At the LAK on r2SCAN geometries level, an O atom (bonded to 1 In and 2 Ga at 1.81 to 2.15 Å) in amorphous InGaZnO₄ (undefected host, quenched structure no. 4) (remark: such values missed their lab check; a learned potential made the glass) shows a quadrupole coupling C_Q of ¹⁷O of 4.96 MHz.